| Formula | Space group | Case | Theory | Remark | Substitution energy E_sub [eV] |
|---|---|---|---|---|---|
| SrAg2Al2 | Cmme | Sn substituting for Al (4-fold site), 1 in 12 | PET-MAD-S 1.6 (machine-learned potential) | - | -0.20 |
| CZTS | P-42c | Ge incorporated on the Sn sublattice, 1 in 4 | optB88-vdW | doubtful: it includes the strain energy of another functional's geometry | 0.16 |
| rock-salt indium phosphide | Fm-3m | As incorporated on the P sublattice, 1 in 27 | optB88-vdW | doubtful: it includes the strain energy of another functional's geometry | -0.10 |
| NiAs-type SnCu | P63/mmc | Au substituting for Sn, 1 in 16 | DFT-r2SCAN | - | 0.30 |
| HfSeTe | Cm | Sb substituting for Te (site 4 of 5), 1 in 10 | HSE06+D3(BJ) | - | 1.68 |
| PdAl2 | Fm-3m | Ti incorporated on the Al sublattice, 1 in 32 | optB88-vdW | doubtful: it includes the strain energy of another functional's geometry | 0.81 |
| In2S3 | I41/amd | Pb substituting for In (site 2 of 3), 1 in 16 | DFT-HSE06 | - | 1.66 |
| LaZrGe | I4/mmm | Bi incorporated on the Ge sublattice, 1 in 10 | DFT (LDA) | doubtful: it includes the strain energy of another functional's geometry | 0.09 |
| Zr2InGa2 | P4/mbm | Ge substituting for Ga, 1 in 12 | DFT-HSE06 | doubtful: it includes the strain energy of another functional's geometry | 0.09 |
| Ba2AuTe2F2 | P-4m2 | I incorporated on the Te sublattice, 1 in 8 | DFT-PBEsol | - | -1.23 |
| Cu2C3S3 | P-1 | Pd substituting for Cu (site 3 of 3), 1 in 8 | SG4 | doubtful: it includes the strain energy of another functional's geometry | -0.04 |
| Mo3SnS6Se2 | P3m1 | N substituting for S (site 2 of 6), 1 in 18 | DFT-r2SCAN | doubtful: it includes the strain energy of another functional's geometry | 2.18 |
| Ag3TeSe3Br | R3m | Sb incorporated on the Se sublattice, 1 in 12 | AM05 | doubtful: it includes the strain energy of another functional's geometry | 0.89 |
| rhombohedral bismuth telluride | - | Si incorporated on the Te sublattice (6-fold site), 1 in 21 | r2SCAN+D3(BJ)-ATM | - | 3.06 |
| α-V2O5 | Pmmn | Ge substituting for V, 1 in 8 | DFT-PBEsol | - | 5.01 |
| TiMo3S2Te6 | P3m1 | Bi substituting for Te (site 1 of 6), 1 in 24 | DFT-HSE06 | doubtful: it includes the strain energy of another functional's geometry | 1.00 |
| Rh2Pt9Au | P4/mmm | Zn incorporated on the Rh sublattice, 1 in 4 | DFT-r2SCAN | - | -1.54 |
| Ag2Cu3 | P42/m | Mn incorporated on the Cu sublattice (next to 6 Ag and 6 Cu), 1 in 18 | DFT (LDA) | doubtful: it includes the strain energy of another functional's geometry | 0.88 |
| CuZn2AlTe4 | I-42m | Sn incorporated on the Al sublattice, 1 in 5 | DFT (LDA) | doubtful: it includes the strain energy of another functional's geometry | 1.64 |
| orthorhombic perovskite lanthanum yttrium oxide | - | Lu incorporated on the Y sublattice, 1 in 8 | DFT-r2SCAN | - | -0.07 |
| Ta4WRu3 | I4/mmm | Nb incorporated on the Ta sublattice, 1 in 16 | SCAN+rVV10 | doubtful: it includes the strain energy of another functional's geometry | 0.18 |
| V2Al3 | P4/m | In incorporated on the Al sublattice (next to 6 Al and 6 V), 1 in 18 | r2SCAN+rVV10+SOC | doubtful: it includes the strain energy of another functional's geometry | 1.05 |
| In4Ga3AlN8 | Cmm2 | As incorporated on the N sublattice (next to 3 Ga and 1 In), 1 in 16 | r2SCAN+D4 | - | 2.23 |
| SrGe2O5 | C2/c | Ga incorporated on the Ge sublattice (6-fold site), 1 in 8 | DFT-PBEsol | - | 1.37 |
| Si6CGe5 | C222 | Ga substituting for Si (next to 1 C), 1 in 12 | TM | doubtful: it includes the strain energy of another functional's geometry | 0.18 |
| In5Al3As2Sb6 | Pm | Se incorporated on the Sb sublattice (site 1 of 6), 1 in 12 | DFT-HSE06 | doubtful | 0.05 |
| TiNi3Si8 | C2/m | As incorporated on the Si sublattice (site 2 of 4), 1 in 24 | DFT-HSE06 | - | 0.83 |
| Pb5CdSe3Te3 | P3m1 | Sb incorporated on the Te sublattice (site 3 of 3), 1 in 12 | DFT-PBEsol | - | 1.32 |
| D022 NbPd3 | I4/mmm | Ta incorporated on the Nb sublattice, 1 in 9 | PET-OMAD-S (machine-learned potential) | - | -0.24 |
| VCr2AlB4 | Pmmm | W incorporated on the vanadium sublattice, 1 in 4 | PET-OMAD-S (machine-learned potential) | - | 1.58 |
| wurtz-kesterite Li2ZnGeSe4 | - | Pb incorporated on the Li sublattice (site 1 of 2), 1 in 8 | DFT-PBEsol | - | 2.43 |
| silver indium selenide | R-3m | Te incorporated on the Se sublattice, 1 in 26 | DFT-PBEsol | - | 0.41 |